First-principles data

compound; symmetry; system; theory; remark; result
HfZrTiTeSe5; Cm; -; r2SCAN+D3(BJ); -; mean atomic volume 25.3 Å3/atom
Ta2GaC MAX phase; -; Y_Ta, 1 in 16; HSE; -; density of states within about 0.4 eV of the Fermi energy 0.281 states/eV per atom
Cs2SrPb2Se4; C2/m, No. 12; (100)-oriented surface, 8.3 Å film; r2SCAN+rVV10; -; electron affinity (EA) 2.73 eV
Sr2Pd4Zn3Al; P-4m2; neutral Zn vacancy (4-fold site), 30-atom cell, from the pure elements; GGA-PBEsol; -; E_f 1.28 eV
AcSbOSe2; P4/nmm; -; SevenNet-l3i5+D3(BJ) (machine-learned potential); -; "elastic stiffness coefficient c44 5.97 GPa; Hill-averaged Poisson ratio 0.374"
rammelsbergite (NiAs2); Pnnm; (100) surface, 11.8 Å film; DFT-LDA; -; work function Φ 5.00 eV
HfNi2Cu; I4/mmm, No. 139; (100)-oriented surface, 7.5 Å film; HSE; -; calculated band gap 0.00 eV
BaCa2P2; P-3m1, No. 164; -; HSEsol; -; "calculated widest band gap in the vicinity of the Fermi level 2.138 eV; calculated E_gap (HOMO-LUMO) 2.138 eV"
MgHgZn4Te6; Cm; Al substituting for Zn (site 1 of 4), 25% Al; r²SCAN; -; "lattice parameter along the a axis 16.59 angstrom; b lattice parameter 4.471 angstrom; lattice constant c 10.48 angstrom; mean distance between the dopant and its 4 nearest neighbours 2.659 angstrom; volumetric strain based on volume per atom 2.599 %"
Mo2Ga2C; P6_3/mmc, No. 194; -; r²SCAN; -; density of states within about 0.4 eV of the Fermi energy 0.403 states/eV per atom
CaPb2O2Cl2; -; neutral V_O in a sheet, 35-atom cell; r2SCAN+rVV10; -; electron affinity (EA) 2.99 eV
Zr3NbGa2C2; P3m1, No. 156; (11-20)-oriented surface, 8.1 Å film; GGA-PBEsol; -; density of states within about 0.2 eV of the Fermi energy 0.628 states/eV per atom
Ti6CSb2; Fm-3m, No. 225; -; HSE; -; density of states within about 0.2 eV of the Fermi energy 0.710 states/eV per atom
NaAlP2Se6; C2, No. 5; sheet, 2 layers; HSE06+D3; -; electron affinity (EA) 3.66 eV
WRh3; P63/mmc; Ga substituting for W, 25% Ga; r2SCAN+SOC; -; density of states within about 0.4 eV of the Fermi energy 0.746 states/eV per atom
Sc2CoSi2; P4/mbm; (100) surface, 6.1 Å film; r2SCAN+rVV10; -; density of states within about 0.2 eV of the Fermi energy 0.929 states/eV per atom
RuIr3; R-3m, No. 166; (11-20)-oriented surface, 5.4 Å film; r²SCAN; -; density of states within about 0.2 eV of the Fermi energy 1.293 states/eV per atom
CaY2HfAs4; P2/m; neutral Y vacancy (site 1 of 2), 32-atom cell; GGA-PBEsol; -; density of states within about 0.4 eV of the Fermi energy 0.311 states/eV per atom
RhSeI; P21/m; sheet, 2 layers; r2SCAN+D3(BJ); -; cleavage energy Ecl 0.30 J m⁻²
Sc6FeZn5; C2/m, No. 12; -; WC; -; density of states within about 0.4 eV of the Fermi energy 0.721 states/eV per atom
Cd6SSeTe4; P3m1, No. 156; neutral V_Te (site 1 of 4), 36-atom cell, from the pure elements; PET-OMat-S+D3(BJ) (machine-learned potential); -; E_f 2.22 eV
TaMo2ReSe8; Pmm2, No. 25; In_Mo (site 2 of 2), 1 in 4; r2SCAN+rVV10; -; "density of states within about 0.4 eV of the Fermi energy 0.386 states/eV per atom; spin polarisation of the electronic states near the Fermi level -9.69 %; net spin magnetic moment per cell 1.163 Bohr magnetons; maximum site-projected spin moment 0.656 Bohr magnetons"
BeCdHgS3; P3m1, No. 156; (11-20)-oriented surface, 7.8 Å film; vdW-DF3-opt1; -; ionisation energy 6.04 eV
tribarium silicate; P-43m, No. 215; Bi_Si, 1 in 4; MACE-MPA-0 (machine-learned potential); -; substitution energy 6.90 eV
Mg2Pd5Al; Pbam, No. 55; (100)-oriented surface, 5.4 Å film; vdW-DF2; doubtful: it includes the strain energy of another functional's geometry; surface energy per unit area 1.12 J m⁻²
HfTi2C2N; P3m1, No. 156; (11-20)-oriented surface, 4.7 Å film; HSE; -; density of states within about 0.2 eV of the Fermi energy 0.311 states/eV per atom
B3NPAs; Cm, No. 8; (010)-oriented surface, 7.4 Å film; HSE; doubtful: it includes the strain energy of another functional's geometry; surface energy per unit area -0.09 J m⁻²
Ba5Ga2Bi5; C2/m; (110) surface, 4.5 Å film; r²SCAN; -; "avg. NN distance rNN 3.100 angstrom; film thickness measured between the outermost atomic centers 3.716 angstrom; minimum interatomic distance 2.745 angstrom"
HgZn2Te3; Pm, No. 6; -; r²SCAN; -; "lattice parameter along the a axis 7.684 angstrom; b lattice parameter 4.421 angstrom; lattice constant c 10.86 angstrom"
Ta3Mo5; I4mm, No. 107; -; HSE; -; density of states within about 0.4 eV of the Fermi energy 0.436 states/eV per atom
Co3PtNi3; P6_3/m, No. 176; -; HSE; -; net magnetization 1.27 μ_B/atom
InGa3Al6As6Sb4; C2, No. 5; -; r²SCAN; -; mean atomic volume 25.9 Å3/atom